Within HSE06, a (100) surface slab of Fr2I4Sn (around 12 Å in thickness, indices relative to the ordered structure's axes, outermost I exchanged for Br) is found to have an electron affinity of 2.9 eV.
A neutral lanthanum-site vacancy (site 4 of 5) in AlLa14Y (P4/mmm) (32-atom cell, μi = μi(pure element)) was studied in HSE06 (remark: doubtful: it includes the strain energy of another functional's geometry), where its formation energy equals 1.5 eV.
A neutral Ga vacancy in In5GaP5As (P3m1) (48-atom cell) was studied in r²SCAN0 (remark: doubtful: the moment doesn't fit the electron count, so bands are partly filled on this k-mesh), where its calculated widest gap near the Fermi level equals 1.034 eV, its calculated gap between filled and empty levels equals 0.000 eV, its net spin moment of the cell equals 2 μB and its largest spin moment on one atom equals 0.309 μB.
Within LDA, a tantalum atom occupying a niobium lattice site in LiNbO2 (R3m) (1 in every 13 substituted) is found to have a calculated widest gap near the Fermi level of 1.646 eV and a calculated gap between filled and empty levels of 1.646 eV.